reaction ScBr3(g) + SiHCl3(g) → Sc(SiCl3)Br2(g) + HBr(g) | ωB97X-D3(BJ) | Sc-Br distance (reacting bond in the first reactant) 2.41 Å | Sc-Br Mayer bond order (reacting bond in the first reactant) 1.12 | Hirshfeld charge on the Sc in the first reactant 0.59 e | H-Si distance (reacting bond in the second reactant) 1.47 Å | H-Si Mayer bond order (reacting bond in the second reactant) 0.94
the transition state of the gas-phase abstraction ScBr3 + GeH3 → ScBr2 + GeH3Br, doublet path | ωB97X-D3(BJ) | Sc-Br distance (breaking bond) 2.72 Å | Sc-Br Mayer bond order (breaking bond) 0.39 | Ge-Br distance (forming bond) 2.36 Å | Ge-Br Mayer bond order (forming bond) 0.82